Simulation summary

DD-PBE0 gives F_O in amorphous In-Ga-Zn-O (In:Ga:Zn = 3:1:1) (O site, d(O–Zn) = 1.96, 2.06, 2.14 Å and d(O–In) = 2.08 Å in the defect-free cell) (remark: a learned potential made the glass; not checked against measurements; one site in one model) a Fermi level, counted upwards from the conduction band minimum, at which the ion takes two electrons and parts into a neutral O vacancy and a distant ion (charge +1) of 0.57 eV.

HSE06 gives the Cl-for-O substitution in amorphous In-Ga oxide with 2 In to every 1 Ga (at the oxygen site with four indium nearest neighbours at 2.08, 2.14, 2.15 and 2.40 Å prior to defect formation) (remark: a learned potential made the glass; not checked against measurements; one site in one model) a Fermi level, counted upwards from the conduction band minimum, at which the ion takes two electrons and parts into a neutral O vacancy and a distant ion (charge +1) of 0.49 eV.

HSE06 (relaxed in HSE06) predicts that F on O's site in amorphous In-Zn oxide (In:Zn = 1:5) (at an O site originally bonded to Zn at 1.96 Å, Zn at 1.98 Å, Zn at 2.00 Å, In at 2.23 Å) (remark: a learned potential made the glass; not checked against measurements; one site in one model) has a Fermi level, counted upwards from the conduction band minimum, at which the ion takes two electrons and parts into a neutral O vacancy and a distant ion (charge +1) of 0.95 eV.

HSE06 gives Cl on O's site in amorphous InGaZnO4 of low density (5.24 g/cm³) (at an O site originally bonded to Ga at 1.86 Å, Ga at 1.90 Å, Zn at 2.03 Å, Zn at 2.27 Å) (remark: a learned potential made the glass; not checked against measurements; one site in one model; it settled at another place or with other bonds; includes a lasting rearrangement of the glass) a Fermi level, counted upwards from the conduction band minimum, at which the ion takes two electrons and parts into a neutral O vacancy and a distant ion (charge +1) of 0.53 eV.

r2SCAN predicts that F on O's site in amorphous In-Ga-Zn oxide (In:Ga:Zn = 2:1:1) (at an O site originally bonded to Ga at 1.86 Å, Ga at 1.88 Å, Zn at 2.10 Å, In at 2.14 Å) (remark: a learned potential made the glass; not checked against measurements; one site in one model; includes a lasting rearrangement of the glass) has a Fermi level, counted upwards from the conduction band minimum, at which the ion takes two electrons and parts into a neutral O vacancy and a distant ion (charge +1) of 0.90 eV.

HSE06 predicts that the F-for-O substitution in amorphous Ga-Zn oxide with 1 Ga to every 1 Zn (on a host O site, original nearest neighbours Ga (1.92 Å), Ga (1.96 Å), Zn (2.00 Å) and Zn (2.21 Å)) (remark: a learned potential made the glass; not checked against measurements; one site in one model) has a Fermi level, counted upwards from the conduction band minimum, at which the ion takes two electrons and parts into a neutral O vacancy and a distant ion (charge +1) of 0.41 eV.

r2SCAN predicts that the F-for-O substitution in amorphous In-Zn oxide with 1 In to every 1 Zn (O site originally coordinated by three Zn at 1.97, 1.98 and 2.02 Å and one In at 2.21 Å) (remark: a learned potential made the glass; not checked against measurements; one site in one model) has a Fermi level, counted upwards from the conduction band minimum, at which the ion takes two electrons and parts into a neutral O vacancy and a distant ion (charge +1) of 1.35 eV.

r2SCAN gives F_O in amorphous In-Ga-Zn-O (In:Ga:Zn = 1:3:2) (threefold O site in the pristine host, with Ga at 1.85 Å and In at 2.09 and 2.09 Å) (remark: a learned potential made the glass; not checked against measurements; one site in one model) a Fermi level, counted upwards from the conduction band minimum, at which the ion takes two electrons and parts into a neutral O vacancy and a distant ion (charge +1) of 0.48 eV.

DD-PBE0 gives Cl_O in amorphous In-Ga-Zn-O (In:Ga:Zn = 1:1:2) (mean across sites) (remark: a learned potential made the glass; not checked against measurements; the sites that gave a value needn't be typical) a Fermi level, counted upwards from the conduction band minimum, at which the ion takes two electrons and parts into a neutral O vacancy and a distant ion (charge +1) of -0.06 eV.

HSE06 gives F_O in amorphous In-Ga-Zn-O (In:Ga:Zn = 5:1:6) (O site, defect-free cell: d(O–Zn) = 1.97, 2.33 Å, d(O–In) = 2.05, 2.12 Å) (remark: a learned potential made the glass; not checked against measurements; one site in one model; includes a lasting rearrangement of the glass) a Fermi level, counted upwards from the conduction band minimum, at which the ion takes two electrons and parts into a neutral O vacancy and a distant ion (charge +1) of 0.41 eV.

DD-PBE0 gives F_O in amorphous In-Ga-Zn-O (In:Ga:Zn = 2:1:2) (threefold O site in the pristine host, with Zn at 1.98 Å and In at 2.08 and 2.09 Å) (remark: a learned potential made the glass; not checked against measurements; one site in one model) a Fermi level, counted upwards from the conduction band minimum, at which the ion takes two electrons and parts into a neutral O vacancy and a distant ion (charge +1) of 0.26 eV.

HSE06 predicts that F on O's site in amorphous In-Zn oxide (In:Zn = 2:1) (at an O site originally bonded to Zn at 1.90 Å, In at 2.05 Å, In at 2.08 Å) (remark: a learned potential made the glass; not checked against measurements; one site in one model; includes a lasting rearrangement of the glass) has a Fermi level, counted upwards from the conduction band minimum, at which the ion takes two electrons and parts into a neutral O vacancy and a distant ion (charge +1) of 0.69 eV.

r2SCAN gives F_O in amorphous In-Ga-Zn-O (In:Ga:Zn = 1:4:1) (O site originally coordinated by Ga (1.91 Å), Zn (1.92 Å) and In (2.44 Å)) (remark: a learned potential made the glass; not checked against measurements; one site in one model) a Fermi level, counted upwards from the conduction band minimum, at which the ion takes two electrons and parts into a neutral O vacancy and a distant ion (charge +1) of 0.56 eV.

r2SCAN gives the F-for-O substitution in amorphous Ga-Zn oxide with 1 Ga to every 5 Zn (at the oxygen site with four zinc nearest neighbours at 1.82, 2.05, 2.12 and 2.18 Å prior to defect formation) (remark: a learned potential made the glass; not checked against measurements; one site in one model) a Fermi level, counted upwards from the conduction band minimum, at which the ion takes two electrons and parts into a neutral O vacancy and a distant ion (charge +1) of 0.41 eV.

HSE06 predicts that the F-for-O substitution in amorphous In-Ga oxide with 1 In to every 1 Ga (O site with d(O–Ga) = 2.02 Å and d(O–In) = 2.09, 2.17, 2.33 Å in the defect-free cell) (remark: a learned potential made the glass; not checked against measurements; one site in one model) has a Fermi level, counted upwards from the conduction band minimum, at which the ion takes two electrons and parts into a neutral O vacancy and a distant ion (charge +1) of 0.18 eV.

r2SCAN gives F_O in amorphous In-Ga-Zn-O (In:Ga:Zn = 10:1:1) (O site with d(O–Ga) = 1.86 Å and d(O–In) = 2.18, 2.24, 2.28 Å in the defect-free cell) (remark: a learned potential made the glass; not checked against measurements; one site in one model; includes a lasting rearrangement of the glass) a Fermi level, counted upwards from the conduction band minimum, at which the ion takes two electrons and parts into a neutral O vacancy and a distant ion (charge +1) of 0.94 eV.

DD-PBE0 gives the Cl-for-O substitution in amorphous In-Ga oxide with 1 In to every 2 Ga (on a threefold-coordinated O site with Ga neighbors at 1.87, 1.88 and 2.04 Å in the pristine host) (remark: a learned potential made the glass; not checked against measurements; one site in one model) a Fermi level, counted upwards from the conduction band minimum, at which the ion takes two electrons and parts into a neutral O vacancy and a distant ion (charge +1) of 0.17 eV.

HSE06 gives Cl_O in amorphous In-Ga-Zn-O (In:Ga:Zn = 1:3:6) (O site originally coordinated by Ga (1.83 Å), Zn (2.04 Å) and In (2.13 Å)) (remark: a learned potential made the glass; not checked against measurements; one site in one model) a Fermi level, counted upwards from the conduction band minimum, at which the ion takes two electrons and parts into a neutral O vacancy and a distant ion (charge +1) of 0.59 eV.

DD-PBE0 gives Cl_O in amorphous In-Ga-Zn-O (In:Ga:Zn = 4:1:1) (at the oxygen site with four indium nearest neighbours at 2.12, 2.15, 2.17 and 2.20 Å prior to defect formation) (remark: a learned potential made the glass; not checked against measurements; one site in one model; includes a lasting rearrangement of the glass) a Fermi level, counted upwards from the conduction band minimum, at which the ion takes two electrons and parts into a neutral O vacancy and a distant ion (charge +1) of 0.68 eV.

HISS gives F on O's site in amorphous In-Ga-Zn oxide (In:Ga:Zn = 1:1:4) (at an O site originally bonded to Ga at 1.84 Å, Zn at 1.99 Å, In at 2.18 Å, Zn at 2.25 Å) (remark: a learned potential made the glass; not checked against measurements; one site in one model) a Fermi level, counted upwards from the conduction band minimum, at which the ion takes two electrons and parts into a neutral O vacancy and a distant ion (charge +1) of 0.25 eV.

HSE06 (relaxed in HSE06) gives Cl_O in amorphous In-Ga-Zn-O (In:Ga:Zn = 3:2:1) (O site with d(O–Ga) = 1.97 Å and d(O–In) = 2.12, 2.19, 2.22 Å in the defect-free cell) (remark: a learned potential made the glass; not checked against measurements; one site in one model) a Fermi level, counted upwards from the conduction band minimum, at which the ion takes two electrons and parts into a neutral O vacancy and a distant ion (charge +1) of 0.19 eV.

r2SCAN gives F_O in amorphous In-Ga-Zn-O (In:Ga:Zn = 1:2:1) (at the oxygen site bound to gallium at 1.84 and 1.87 Å and to zinc at 2.33 Å before defect formation) (remark: a learned potential made the glass; not checked against measurements; one site in one model) a Fermi level, counted upwards from the conduction band minimum, at which the ion takes two electrons and parts into a neutral O vacancy and a distant ion (charge +1) of 0.76 eV.

HSE06 (relaxed in HSE06) predicts that F on O's site in amorphous In-Ga oxide (In:Ga = 3:1) (at an O site originally bonded to Ga at 1.81 Å, Ga at 1.99 Å, In at 2.10 Å) (remark: a learned potential made the glass; not checked against measurements; one site in one model) has a Fermi level, counted upwards from the conduction band minimum, at which the ion takes two electrons and parts into a neutral O vacancy and a distant ion (charge +1) of 0.73 eV.